the Ir vacancy on Si-terminated MnP-type IrSi(011) (ideal cut, lowest-energy termination) was studied in PBEsol + transition-state theory with r2SCAN vibrations (remark: the same calculation in r2SCAN missed its lab check on pure metals' adatoms; the perfect crystal would probably distort at 0 K; a lower path may exist; the crystal distorts easily, so it may depend on the cell; may not be converged with the cell's size), where its log₁₀ δD (surface mass transport, cm³/s, 100 °C, across [100], stoichiometric) equals -64.5, its log₁₀ δD (surface mass transport, cm³/s, 300 °C, across [100], stoichiometric) equals -44.8 and its log₁₀ δD (surface mass transport, cm³/s, 400 °C, across [100], stoichiometric) equals -39.4.

the Si vacancy on Ni/Si-terminated fluorite NiSi2(110) (non-reconstructed surface) was studied in RPBE + transition-state theory with r2SCAN vibrations (remark: the same calculation in r2SCAN missed its lab check on pure metals' adatoms; which defect holds an off-stoichiometry is unsure; this ideal face wouldn't be stable in equilibrium), where its log10 of the surface mass-transport diffusivity δD (cm³/s) at 100 °C along [-110], stoichiometric crystal equals -32.9, its log10 of the surface mass-transport diffusivity δD (cm³/s) at 300 °C along [-110], stoichiometric crystal equals -24.3 and its log10 of the surface mass-transport diffusivity δD (cm³/s) at 400 °C along [-110], stoichiometric crystal equals -22.0.